Computed values

| compound | case | method | remark | Einstein frequency along the stiffest axis (all other atoms fixed) [1/cm] | ν̃_E (intermediate-stiffness axis, all other atoms fixed) [1/cm] | lowest vibrational wavenumber from the single-atom partial Hessian (all other atoms frozen) [1/cm] |
|---|---|---|---|---|---|---|
| 4H-SiC | complex of a substitutional magnesium impurity at the silicon site and a substitutional vanadium impurity at the silicon site, 4H polytype, charge 0, Cs symmetry, atom: the defect's Mg, with 4 C as neighbours | r2SCAN | a nearby empty level may soften the modes too much | 391 | 349 | 332 |
| gallium arsenide GaAs | nearest-neighbor O$_{\mathrm{As}}$–Si$_{\mathrm{Ga}}$ pair, charge +2, Cs symmetry, atom: the defect's Si, with 1 O and 3 As as neighbours | r2SCAN | - | 555 | 359 | 326 |